Simulation summary

Formula, Symmetry, Case, Theory, Workfunction [eV]
(101)-oriented TiAl₃ surface, I4/mmm, "outermost layer a half-occupied layer of Al, subsurface Al, Ti, Al, Al, Al and Ti", r2SCAN meta-GGA, 4.4
NbFeGe, Amm2, "(120) surface, ending in Fe over Nb", r2SCAN meta-GGA, 3.9
(101̄2)-oriented CaCuAs surface, P6₃/mmc, "outermost layer CuAs, subsurface 2 Ca", r2SCAN meta-GGA, 3.2
(013)-oriented TiAsTe surface, Immm, "outermost layer Te, subsurface Ti, As and Te", r2SCAN meta-GGA, 5.2
(111̄)-oriented Tb₁₆B₄Br₂₃ surface, C2/m, "outermost layer Br (out of 3 Br), subsurface Br, Tb, 2 Br (out of 3 Br) and Tb", r2SCAN+rVV10, 3.5
(001)-oriented YPd₂B₂C surface, I4/mmm, "outermost layer YC, subsurface B", r2SCAN meta-GGA, 3.1
(021)-oriented Zr₄AlC₂ surface, Cmcm, "outermost layer Al, subsurface Zr", r2SCAN meta-GGA, 3.5
(110)-oriented Pu2C3-type La₂C₃ surface, -, "outermost layer C, subsurface La", r2SCAN meta-GGA, 2.7
Ba2GaSnAs, P21/m, "(10-1) surface, ending in Sn over Ba", r2SCAN+rVV10, 3.0
(011̄1)-oriented Bi₂Se surface, P3̄m1, "outermost layer Se, subsurface Bi", r2SCAN+rVV10, 4.1
Tb6CoTe2, Pmc21, "(011) surface, ending in Tb over Tb and 2 Te", r2SCAN+rVV10, 3.2
(001)-oriented Ni₅Ge surface, C2/m, "outermost layer Ge, subsurface Ni", r2SCAN meta-GGA, 4.8